Computed values

GLLB-SC run on HfS2Br2 [#12] finished: hole effective mass (harmonic mean over directions) = 3.048 m0
BEEF-vdW run on CsAuH3 [I4/mmm] finished: hole effective mass (harmonic mean over directions) = 0.696 m0
HISS+SOC run on ordered Rb0.8K0.2F [#139] (remark: doubtful) finished: hole effective mass (harmonic mean over directions) = 2.758 m0
r2SCAN run on ordered Ca2Mg0.5Cd0.5PAs [#8] finished: hole effective mass (harmonic mean over directions) = 0.615 m0, Voigt–Reuss–Hill shear modulus = 33.29 GPa, Hill Young's modulus EH = 82.12 GPa, energy of mixing ΔE_mix (reference states: Ca2MgPAs and Ca2CdPAs, both in space group Cmc21) = 0.265 meV atom⁻¹, Poisson's ratio νH in the Hill approximation = 0.233, polycrystalline longitudinal elastic wave velocity vl = 5.287 km s⁻¹
PBEsol run on Ba3SrCa2O6 (barium strontium calcium oxide) [#189] finished: hole effective mass (harmonic mean over directions) = 0.899 m0, energy of mixing ΔE_mix (reference states: BaSrO2 and BaCaO2, both in space group P-6m2) = 2.974 meV atom⁻¹
PBEsol run on AuPO4 [#15] (remark: doubtful) finished: hole effective mass (harmonic mean over directions) = 2.187 m0
MS0 run on Ag2In2SeTe3 [C2] (remark: doubtful: the gap is so narrow that the bands may be inverted) finished: hole effective mass (harmonic mean over directions) = 0.084 m0
HSE06+D3 run on Ag2CdP2S6 [#15], freestanding sheet, layer count 1 (remark: doubtful) finished: hole effective mass (harmonic mean over directions) = 0.533 m0
WC run on CoRhAs2P2 [#7] (remark: doubtful) finished: hole effective mass (harmonic mean over directions) = 0.626 m0
r2SCAN run on Cs2BaSn2S4 (cesium barium tin sulfide) [#12] finished: hole effective mass (harmonic mean over directions) = 0.639 m0
SCAN+rVV10 run on ScAl3Te6 (scandium aluminum telluride) [#146] finished: hole effective mass (harmonic mean over directions) = 0.324 m0, energy of mixing ΔE_mix (reference states: Sc2Te3 and Al2Te3, both in space group R-3) = 29.18 meV atom⁻¹
rVV10 run on Ta3TeI7 [#186] finished: hole effective mass (harmonic mean over directions) = 4.799 m0
rev-vdW-DF2 run on SbSe2 [#12], freestanding sheet, layer count 1 finished: hole effective mass (harmonic mean over directions) = 0.311 m0
MS1 run on YInI6 (yttrium indium iodide) [#5] finished: hole effective mass (harmonic mean over directions) = 1.261 m0
r2SCAN+D3(BJ) run on Sn2ZnO3 (tin zinc oxide) [#31] finished: hole effective mass (harmonic mean over directions) = 0.505 m0
r2SCAN+rVV10 run on Bi2InSbSTe5 [#6] finished: hole effective mass (harmonic mean over directions) = 0.256 m0
PBEsol run on KBaHgSb (potassium barium mercury antimonide) [#216] finished: hole effective mass (harmonic mean over directions) = 0.393 m0, Voigt–Reuss–Hill shear modulus = 16.20 GPa, Hill Young's modulus EH = 40.24 GPa, c11 = 42.95 GPa, c12 = 17.54 GPa
SG4 run on La5Lu3Si8O28 [P1] finished: hole effective mass (harmonic mean over directions) = 5.320 m0
r2SCAN run on ordered ZnSn0.25Ge0.75N2 [#1] finished: hole effective mass (harmonic mean over directions) = 0.496 m0, energy of mixing ΔE_mix (reference states: ZnGeN2 and ZnSnN2, both in space group Pna21) = 11.37 meV atom⁻¹
HSE12s run on MgSnFeF6 [C2] finished: hole effective mass (harmonic mean over directions) = 6.878 m0, largest on-site spin moment = 3.606 μ_B
r2SCAN+rVV10 run on K2AuBr5 (potassium gold bromide) [#12] (remark: doubtful) finished: hole effective mass (harmonic mean over directions) = 0.437 m0
PBEsol run on ZnGa2SiAs4 [#121] finished: hole effective mass (harmonic mean over directions) = 0.129 m0, Voigt–Reuss–Hill shear modulus = 43.61 GPa, Hill Young's modulus EH = 108.9 GPa, c11 = 112.8 GPa, c12 = 51.05 GPa, c13 = 52.60 GPa
r2SCAN run on SrSbO2Cl [#63] finished: hole effective mass (harmonic mean over directions) = 2.563 m0
PBEsol run on ordered CdSi0.5Ge0.5O3 [#146] (remark: doubtful) finished: hole effective mass (harmonic mean over directions) = 2.164 m0
PBEsol run on Ga5P2As3 [Imm2] finished: hole effective mass (harmonic mean over directions) = 0.136 m0
SOGGA run on Ba2Bi2S5 (barium bismuth sulfide) [#12] (remark: doubtful) finished: hole effective mass (harmonic mean over directions) = 0.342 m0
WC run on Li2TlICl2 [I-42m] finished: hole effective mass (harmonic mean over directions) = 1.138 m0, highest zone-center phonon frequency of the computed cell = 403.0 cm^-1, energy of mixing ΔE_mix (reference states: Li2TlI3 and Li2TlCl3, both in space group P-4m2) = -0.650 meV atom⁻¹
MS1 run on SnTiO3 (tin titanium oxide) [#11] finished: hole effective mass (harmonic mean over directions) = 1.443 m0
r2SCAN+rVV10 run on ordered TaGaOBr0.5Cl3.5 [#1] finished: hole effective mass (harmonic mean over directions) = 0.780 m0
PBEsol run on K4Ba4Hg4BiSb3 [#215] finished: hole effective mass (harmonic mean over directions) = 0.287 m0, Voigt–Reuss–Hill shear modulus = 15.49 GPa, Hill Young's modulus EH = 38.69 GPa, highest zone-center phonon frequency of the computed cell = 131.8 cm^-1, energy of mixing ΔE_mix (reference states: KBaHgBi and KBaHgSb, both in space group F-43m) = 0.085 meV atom⁻¹, Poisson's ratio νH in the Hill approximation = 0.249
rVV10 run on GaS (gallium sulfide) [#12], freestanding sheet, number of layers: 2 (remark: doubtful) finished: hole effective mass (harmonic mean over directions) = 2.061 m0
TASK run on Rb3BiS4 (rubidium bismuth sulfide) [#217] finished: hole effective mass (harmonic mean over directions) = 2.568 m0